DFT results

a (001)-oriented La₂Zr₂O₅Se₂ surface in I4/mmm, No. 139 (Se-terminated, with La beneath, from the bulk band edges) was studied in hybrid DFT (HSE06), where its IP equals 6.38 eV.
The (110) surface of SnVO4 in Cmmm (ending in O over V, from the bulk band edges) was studied in hybrid DFT (HSE06), where its IP equals 7.98 eV.
Within hybrid DFT (HSE06), a (110)-oriented Tl₂Sn₂S₃ surface in C2/c, No. 15 (Tl-terminated, with S beneath, from the bulk band edges) is found to have an IP of 4.56 eV.
Within hybrid DFT (HSE06), a (110)-oriented C₁₂H₁₆AgBF₄N₄O₂ surface in P4̄, No. 81 (F-terminated, with HF, AgB, F (out of HF) and N beneath, from the bulk band edges) is found to have an IP of 8.63 eV.